{"compound": "HfTiGeSi3", "space_group": "C2", "system": "(100) slab, 8.6 Å thick layer", "method": "DFT (PBEsol)", "work function φ [eV]": 4.2}
{"compound": "aluminum", "space_group": "Fm-3m", "system": "(111) slab, 16.3 Å thick layer", "method": "DFT (PBEsol)", "work function φ [eV]": 4.1, "experimental value": "work function 4.3 eV (single crystal, (111) face)"}
{"compound": "HfTiGe2Si2", "space_group": "F222", "system": "(110) slab, 10.9 Å thick layer", "method": "DFT-LDA", "work function φ [eV]": 4.2}
{"compound": "CoNiCu", "space_group": "I4mm", "system": "(110) surface, 7.1 Å film", "method": "DFT (PBEsol)", "work function φ [eV]": 4.6}
{"compound": "HfSnSe4", "space_group": "P2/m", "system": "2D slab, number of layers: 2", "method": "r2SCAN meta-GGA", "work function φ [eV]": 6.0}
{"compound": "CaMnSi", "space_group": "P4/nmm", "system": "(100) slab, 5.9 Å thick layer", "method": "RPBE", "work function φ [eV]": 2.5}
{"compound": "CoNi2Si6", "space_group": "Immm", "system": "(001) slab, 5.7 Å thick layer", "method": "DFT (PBE)", "work function φ [eV]": 5.0}
{"compound": "Mg3Sn", "space_group": "P63/mmc", "system": "(0001) slab, 10.3 Å thick layer", "method": "r2SCAN+SOC", "work function φ [eV]": 3.7}
{"compound": "NbWTe4", "system": "2D slab, biaxially strained in-plane by +3%", "method": "DFT (PBEsol)", "work function φ [eV]": 5.1}
{"compound": "Mn3Ge", "space_group": "P63/mmc", "system": "(0001) slab, 8.2 Å thick layer", "method": "DFT (PBEsol)", "work function φ [eV]": 4.7}
{"compound": "Ni2ZnGa", "space_group": "P4/mmm", "system": "(110) slab, 8.1 Å thick layer", "method": "DFT (PBEsol)", "work function φ [eV]": 4.8}
{"compound": "TaNbP2", "space_group": "Pmm2", "system": "(010) slab, 5.0 Å thick layer", "method": "DFT (PBEsol)", "work function φ [eV]": 4.7}
{"compound": "WMoIn2As2", "space_group": "C2/m", "system": "(100) slab, 14.0 Å thick layer", "method": "DFT (PBEsol)", "work function φ [eV]": 4.2}
{"compound": "IrPd", "space_group": "P4/mmm", "system": "(110) slab, 3.9 Å thick layer", "method": "DFT (PBEsol)", "work function φ [eV]": 5.4}
{"compound": "rock salt scandium nitride", "space_group": "Fm-3m", "system": "(110) slab, 11.1 Å thick layer", "method": "AM05", "work function φ [eV]": 2.7}
{"compound": "NiPt", "space_group": "C2/m", "system": "(100) surface, 13.1 Å film", "method": "DFT (PBEsol)", "work function φ [eV]": 5.4}
{"compound": "InSb", "system": "(100) film, about 12 Å thick", "method": "rVV10", "work function φ [eV]": 4.5}
{"compound": "rock salt scandium monocarbide", "system": "(001) slab, 18.5 Å thick layer", "method": "BLYP", "work function φ [eV]": 3.7}
{"compound": "W3Mo", "space_group": "Cmmm", "system": "(010) slab, 6.7 Å thick layer", "method": "r2SCAN meta-GGA", "work function φ [eV]": 4.8}
{"compound": "B1 zirconium nitride", "system": "(001) slab, 9.1 Å thick layer", "method": "DFT (PBEsol)", "work function φ [eV]": 2.2, "experimental value": "ZrN (Fm-3m): work function 3.9 eV"}
{"compound": "TaMoCN", "space_group": "P-6m2", "system": "(11-20) surface, 10.8 Å film", "method": "DFT (PBEsol)", "work function φ [eV]": 3.5}
{"compound": "LiFeP", "space_group": "P4/nmm", "system": "(100) slab, 9.2 Å thick layer", "method": "r2SCAN+rVV10", "remark": "doubtful", "work function φ [eV]": 4.4}
{"compound": "ThCr2Si2-type BaRh2As2", "system": "(101) slab, 3.8 Å thick layer", "method": "DFT (PBEsol)", "work function φ [eV]": 4.4}
{"compound": "PdNiAu2", "space_group": "P4/mmm", "system": "(110) surface, 4.1 Å film", "method": "DFT (PBE)", "work function φ [eV]": 5.3}
{"compound": "HfTi2N3", "space_group": "P-3m1", "system": "(10-10) slab, 10.6 Å thick layer", "method": "DFT (PBEsol)", "work function φ [eV]": 4.1}
{"compound": "TiWAl", "space_group": "Fmm2", "system": "(001) surface, 7.0 Å film", "method": "WC", "work function φ [eV]": 4.3}
{"compound": "AuInSn2", "system": "slab model of the (110) surface, ~7 Å thick, indexed on the ordered crystal's axes", "method": "DFT (PBEsol)", "work function φ [eV]": 4.2}
{"compound": "yttrium tetraboride", "space_group": "P4/mbm", "system": "(100) slab, 10.5 Å thick layer", "method": "DFT-LDA", "work function φ [eV]": 4.0, "experimental value": "YB4 (phase not stated): work function 3.2 eV (1530 to 1890 K, Richardson value, powder cathode on Ta after conditioning, thermionic emission)"}
{"compound": "HfTi2", "space_group": "C2/m", "system": "(100) slab, 9.7 Å thick layer", "method": "BLYP", "work function φ [eV]": 3.3}
{"compound": "HfTaNbC3", "space_group": "I4mm", "system": "(110) slab, 4.5 Å thick layer", "method": "rSCAN", "work function φ [eV]": 3.3}
{"compound": "trigonal tellurium", "space_group": "P3121", "system": "(0001) slab, 9.9 Å thick layer", "method": "DFT (PBE)", "work function φ [eV]": 4.6, "experimental value": "Te (A8, P3121): work function 4.73 eV (thermionic)"}
{"compound": "zinc", "system": "slab model of the (0001) surface, thickness ≈ 7 Å, Ag substituted for the outermost Zn", "method": "DFT (PBE)", "remark": "doubtful", "work function φ [eV]": 4.5}